Cu2InAlS4 (I-4)
functional: BSE on r2SCAN
linear dichroism at the S 1s absorption edge: 0.02 Mb
BSE core-exciton binding energy of the first S K-edge peak: 0.2 eV

Sn4Se3S (Pmn21)
functional: BSE on r2SCAN
linear dichroism at the S 1s absorption edge: 0.06 Mb
BSE core-exciton binding energy of the first S K-edge peak: -1.4 eV

Cu3TaTe3S (R3m)
functional: BSE on r2SCAN
linear dichroism at the S 1s absorption edge: 0.28 Mb
BSE core-exciton binding energy of the first S K-edge peak: 0.5 eV

Ge4Se3S (Pmn21)
functional: BSE on r2SCAN
linear dichroism at the S 1s absorption edge: 0.05 Mb
BSE core-exciton binding energy of the first S K-edge peak: -1.1 eV

AgAsS (Pnma)
functional: BSE on r2SCAN
linear dichroism at the S 1s absorption edge: 0.38 Mb
BSE core-exciton binding energy of the first S K-edge peak: -0.6 eV

CuGa2AsS2 (I-4m2)
functional: BSE on r2SCAN
linear dichroism at the S 1s absorption edge: 0.11 Mb
BSE core-exciton binding energy of the first S K-edge peak: -0.9 eV

AgZn2InS4 (I-42m)
functional: BSE on r2SCAN
linear dichroism at the S 1s absorption edge: 0.05 Mb
BSE core-exciton binding energy of the first S K-edge peak: -2.3 eV

KBiCu2S3 (P-1)
functional: BSE on r2SCAN
linear dichroism at the S 1s absorption edge: 0.40 Mb
BSE core-exciton binding energy of the first S K-edge peak: 0.2 eV

Ag2InGaS4 (I-4)
functional: BSE on r2SCAN
linear dichroism at the S 1s absorption edge: 0.06 Mb
BSE core-exciton binding energy of the first S K-edge peak: -0.6 eV

Sc2TeS2 (Immm)
functional: BSE on r2SCAN
linear dichroism at the S 1s absorption edge: 0.13 Mb
BSE core-exciton binding energy of the first S K-edge peak: -1.3 eV

Ag2CdSiTeS3 (Cm)
functional: BSE on r2SCAN
linear dichroism at the S 1s absorption edge: 0.30 Mb
BSE core-exciton binding energy of the first S K-edge peak: -0.8 eV

BiRhS (P213)
functional: BSE on r2SCAN
linear dichroism at the S 1s absorption edge: 0.00 Mb
BSE core-exciton binding energy of the first S K-edge peak: -0.3 eV

Pr3Si2S8I (C2/c)
functional: BSE on r2SCAN
linear dichroism at the S 1s absorption edge: 0.15 Mb
BSE core-exciton binding energy of the first S K-edge peak: -0.6 eV

AlPSe2S2 (P222)
functional: BSE on r2SCAN
linear dichroism at the S 1s absorption edge: 0.40 Mb
BSE core-exciton binding energy of the first S K-edge peak: 2.0 eV

Cu2MgSiS4 (Pmn21)
functional: BSE on r2SCAN
linear dichroism at the S 1s absorption edge: 0.17 Mb
BSE core-exciton binding energy of the first S K-edge peak: -0.5 eV

CuInTeS (I212121)
functional: BSE on r2SCAN
linear dichroism at the S 1s absorption edge: 0.09 Mb
BSE core-exciton binding energy of the first S K-edge peak: -0.8 eV

CaLaGa3S7 (P21)
functional: BSE on r2SCAN
linear dichroism at the S 1s absorption edge: 0.32 Mb
BSE core-exciton binding energy of the first S K-edge peak: -2.2 eV

CdSbS2Br (C2/m)
functional: BSE on r2SCAN
linear dichroism at the S 1s absorption edge: 0.49 Mb
BSE core-exciton binding energy of the first S K-edge peak: 0.0 eV

enargite-type Cu3PS4
functional: BSE on r2SCAN
linear dichroism at the S 1s absorption edge: 0.33 Mb
BSE core-exciton binding energy of the first S K-edge peak: 1.0 eV

Zn5Al2S8 (I-4m2)
functional: BSE on r2SCAN
linear dichroism at the S 1s absorption edge: 0.04 Mb
BSE core-exciton binding energy of the first S K-edge peak: -0.4 eV

β-GaS (P63/mmc)
functional: BSE on r2SCAN
linear dichroism at the S 1s absorption edge: 0.19 Mb
BSE core-exciton binding energy of the first S K-edge peak: 0.5 eV

TlCuZrS3 (Cmcm)
functional: BSE on r2SCAN
linear dichroism at the S 1s absorption edge: 0.17 Mb
BSE core-exciton binding energy of the first S K-edge peak: -0.4 eV

CuAlGeS4 (I-4)
functional: BSE on r2SCAN
linear dichroism at the S 1s absorption edge: 0.06 Mb
BSE core-exciton binding energy of the first S K-edge peak: 1.2 eV

Ag2GaAlS4 (I-4)
functional: BSE on r2SCAN
linear dichroism at the S 1s absorption edge: 0.05 Mb
BSE core-exciton binding energy of the first S K-edge peak: -1.5 eV